{"formula": "gas-phase dissociative electron attachment e⁻ + IrMeF2 → IrMeF⁻ (rearranged) + F", "xc": "CCSD(T)//ωB97X-D3(BJ)", "remark": "not checked against measurements; a ground state's spin is unsure", "thermodynamic threshold (T = 0 K) [eV]": 1.99}